- S at the Σ5 (210)[001] symmetric tilt grain boundary in bcc Mo, substituting for Mo, 1.13 solute atoms per nm²: r2SCAN meta-GGA minimum S-Mo internuclear distance 2.41 angstrom, Bader charge on the sulfur solute -1.26 e, solute-induced expansion normal to the boundary (relative to the clean boundary) -0.03 angstrom